wurtzite CdS (space group P63mc), Pd on Cd's site by HSE => r_min(Pd–S), charge state q = +1 2.38 Å, displacement of Pd from the lattice site in charge state +1 0.02 Å, r_min(Pd–S), charge state q = -1 2.37 Å, displacement of Pd from the lattice site in charge state -1 0.53 Å